In the lab, ZnLa2BaO5 (I4/mcm) shows a static permittivity of 20.3 (ceramic, at microwave frequency). According to r2SCAN meta-GGA, tetragonal ZnLa2BaO5 (space group I4/mcm) has a static dielectric constant of 31.0.

At the r2SCAN meta-GGA level, tetragonal Li2CN2 (space group I4/mmm) shows a formation enthalpy of -0.77 eV per atom.

At the r2SCAN+rVV10 level, a (001)-oriented orthorhombic Hf2N2S surface (space group Immm) (remark: may be polar) shows a surface energy σ of 2.71 J/m^2.

According to r2SCAN+rVV10, rhombohedral CuGeAsS (space group R3m) has a formation enthalpy of -0.26 eV per atom.

At the r2SCAN meta-GGA level, wurtzite MgTe (space group P63mc) shows a lattice contribution to the thermal conductivity at 300 K, maximized over direction (Boltzmann equation, r2SCAN functional) of 18.44 W/(m K).

According to r2SCAN meta-GGA, the (10-10) surface plane of epsilon carbide (Fe3C) has a surface energy σ of 2.36 J/m^2.

At the phonons alone in PBEsol, at 300 K level, rhombohedral Ag2Pd15La2 (space group R-3m) shows an electronic mean free path ℓ at T = 300 K of 3.3 nm.

Experimentally, SrCu2GeS4 (trigonal) has a band gap of 2.8 eV. At the HSE06 hybrid DFT level, SrCu2GeS4 (space group I-42m) shows a theoretical E_g of 1.87 eV.

At the HSE06 hybrid DFT level, cubic HfCaF6 (space group Fm-3m) shows a theoretical direct gap E_g^dir of 9.53 eV and a theoretical band-gap energy (incl. SOC) of 9.52 eV.

According to r2SCAN meta-GGA, Sc2MgGe2 (space group P4/mbm) has a r2SCAN electron-phonon resistivity at 300 K in the lowest-resistivity direction, including any SOC correction of 22.24 micro-ohm cm.

At the HSE06 hybrid DFT level, pyrochlore In2Mn2O7 shows a theoretical E_g of 2.67 eV.

According to crystal optics for second-harmonic generation (r2SCAN+rVV10's bands, shifted to HSE06's gap), rhombohedral CaC2O2N2 (space group R3c) (wavelength: 1064) has a walk-off angle along the optimal phase-matching direction at 1064 nm of 7.1 °, a birefringence Δn at 1064 nm of 0.275 and a short-wavelength phase-matching limit of the SHG output of 247 nm.